{"formula": "Mg3Pt3CuZn2", "sg": "P-62m", "xc": "DFT-r2SCAN", "shortest Mg–Cu bond length [Å]": 2.57, "shortest Mg–Zn bond length [Å]": 2.62, "shortest Pt–Cu bond length [Å]": 2.72}
{"formula": "EuMnPO", "sg": "Pmc2_1, #26", "xc": "DFT-r2SCAN", "shortest Mn–O bond length [Å]": 1.98, "shortest Eu–O bond length [Å]": 2.36, "shortest Mn–P bond length [Å]": 2.41}
{"formula": "La3Pt7Si4", "sg": "C2/m, #12", "xc": "DFT-r2SCAN", "shortest Pt–Si bond length [Å]": 2.44, "shortest La–Pt bond length [Å]": 2.99, "shortest La–Si bond length [Å]": 3.07}
{"formula": "CuAlAsO", "sg": "P4/nmm, #129", "xc": "DFT-r2SCAN", "shortest Al–O bond length [Å]": 1.91, "shortest Cu–Cu bond length [Å]": 2.44, "shortest Cu–As bond length [Å]": 2.48}
{"formula": "Gd5C2Cl9", "sg": "P21/c", "xc": "r2SCAN+rVV10", "shortest C–C bond length [Å]": 1.43, "shortest Gd–C bond length [Å]": 2.22, "shortest Gd–Cl bond length [Å]": 2.62}
{"formula": "C12H12O4", "sg": "C2/m, #12", "xc": "r2SCAN+rVV10", "shortest C–H bond length [Å]": 1.09, "shortest C–O bond length [Å]": 1.22, "shortest C–C bond length [Å]": 1.47}
{"formula": "SrCaHgPb", "sg": "F-43m, #216", "xc": "DFT-r2SCAN", "shortest Ca–Hg bond length [Å]": 3.42, "shortest Sr–Hg bond length [Å]": 3.42, "shortest Sr–Pb bond length [Å]": 3.42}
{"formula": "Ba2ScPt4Sn3", "sg": "P-4m2", "xc": "DFT-r2SCAN", "shortest Pt–Sn bond length [Å]": 2.70, "shortest Sc–Pt bond length [Å]": 2.75, "shortest Ba–Pt bond length [Å]": 3.54}
{"formula": "RbYHgO3", "sg": "P2_1/m, #11", "xc": "DFT-r2SCAN", "shortest Hg–O bond length [Å]": 1.95, "shortest Y–O bond length [Å]": 2.26, "shortest Rb–O bond length [Å]": 2.74}
{"formula": "TiZnAl", "sg": "P-6m2, #187", "xc": "DFT-r2SCAN", "shortest Zn–Al bond length [Å]": 2.45, "shortest Ti–Zn bond length [Å]": 2.86}
{"formula": "Ba4Mg", "sg": "I4/mmm", "xc": "DFT-r2SCAN", "shortest Ba–Mg bond length [Å]": 3.75, "shortest Ba–Ba bond length [Å]": 4.19}
{"formula": "Rb2AmP4O12", "sg": "I-4", "xc": "DFT-r2SCAN", "shortest P–O bond length [Å]": 1.48, "shortest Am–O bond length [Å]": 2.56, "shortest Rb–O bond length [Å]": 2.88}
{"formula": "CsMnICl2", "sg": "R-3m, #166", "xc": "r2SCAN+U+rVV10", "shortest Mn–Cl bond length [Å]": 2.53, "shortest Mn–I bond length [Å]": 2.84, "shortest Cs–Cl bond length [Å]": 3.81, "shortest Cs–I bond length [Å]": 3.89}
{"formula": "Ti5Ru4In", "sg": "P4/mmm, #123", "xc": "DFT-r2SCAN", "shortest Ti–Ru bond length [Å]": 2.64, "shortest Ti–In bond length [Å]": 2.97}
{"formula": "Tl2GeSe2S", "sg": "C2/m, #12", "xc": "r2SCAN+rVV10", "shortest Ge–S bond length [Å]": 2.27, "shortest Ge–Se bond length [Å]": 2.31, "shortest Tl–Se bond length [Å]": 3.10}
{"formula": "RhIrIn2", "sg": "Fm-3m, #225", "xc": "DFT-r2SCAN", "shortest Ir–In bond length [Å]": 2.78, "shortest Rh–In bond length [Å]": 2.78}
{"formula": "SrTiIrO6", "sg": "P312, #149", "xc": "DFT-r2SCAN", "shortest Ir–O bond length [Å]": 1.93, "shortest Ti–O bond length [Å]": 1.96, "shortest Sr–O bond length [Å]": 2.52}
{"formula": "CoRh2IrO8", "sg": "P2/m, #10", "xc": "r2SCAN+U", "shortest Co–O bond length [Å]": 1.89, "shortest Ir–O bond length [Å]": 1.90, "shortest Rh–O bond length [Å]": 1.95}
{"formula": "Ce2NiB10", "sg": "Pbam, #55", "xc": "DFT-r2SCAN", "shortest B–B bond length [Å]": 1.66, "shortest Ni–B bond length [Å]": 2.09, "shortest Ce–B bond length [Å]": 2.87}
{"formula": "NaFeBr4", "sg": "Pnma, #62", "xc": "r2SCAN+U+rVV10", "shortest Fe–Br bond length [Å]": 2.33, "shortest Na–Br bond length [Å]": 2.94}
{"formula": "Tl4Ce3NpS8", "sg": "R-3m, #166", "xc": "r2SCAN+rVV10", "shortest Np–S bond length [Å]": 2.82, "shortest Ce–S bond length [Å]": 2.86, "shortest Tl–S bond length [Å]": 3.24}
{"formula": "calcium carbonate-IIIb", "sg": "P-1, #2", "xc": "DFT-r2SCAN", "shortest C–O bond length [Å]": 1.26, "shortest Ca–O bond length [Å]": 2.29}
{"formula": "V11Fe", "sg": "Immm, #71", "xc": "DFT-r2SCAN", "shortest V–Fe bond length [Å]": 2.53, "shortest V–V bond length [Å]": 2.56}
{"formula": "MoCu5", "sg": "P4/mmm, #123", "xc": "DFT-r2SCAN", "shortest Cu–Cu bond length [Å]": 2.52, "shortest Mo–Mo bond length [Å]": 2.55}
{"formula": "Ca2Co2O5", "sg": "Pbcm, #57", "xc": "r2SCAN+U", "shortest Co–O bond length [Å]": 1.80, "shortest Ca–O bond length [Å]": 2.29}
{"formula": "NbSb", "sg": "Cmcm, #63", "xc": "DFT-r2SCAN", "shortest Nb–Sb bond length [Å]": 2.76}
{"formula": "Ho2S3", "sg": "Pnma", "xc": "DFT-r2SCAN", "shortest Ho–S bond length [Å]": 2.72}
{"formula": "HfNbAg2Ge4", "sg": "P4mm, #99", "xc": "DFT-r2SCAN", "shortest Ag–Ag bond length [Å]": 2.68, "shortest Ge–Ge bond length [Å]": 2.68, "shortest Ag–Ge bond length [Å]": 2.74, "shortest Hf–Ge bond length [Å]": 2.77, "shortest Nb–Ge bond length [Å]": 2.77}
{"formula": "Sr2PdH4", "sg": "Pnma, #62", "xc": "DFT-r2SCAN", "shortest Pd–H bond length [Å]": 1.75, "shortest Sr–H bond length [Å]": 2.55}
{"formula": "Nb5Ga2Sb", "sg": "I4/mcm, #140", "xc": "DFT-r2SCAN", "shortest Ga–Ga bond length [Å]": 2.54, "shortest Nb–Ga bond length [Å]": 2.66, "shortest Nb–Sb bond length [Å]": 2.83}
{"formula": "Na2UTiTe4", "sg": "P2/m", "xc": "r2SCAN+rVV10", "shortest Ti–Te bond length [Å]": 2.92, "shortest U–Te bond length [Å]": 3.06, "shortest Na–Te bond length [Å]": 3.11}
{"formula": "NiPd2Te6", "sg": "C2/m, #12", "xc": "r2SCAN+rVV10", "shortest Ni–Te bond length [Å]": 2.57, "shortest Pd–Te bond length [Å]": 2.69}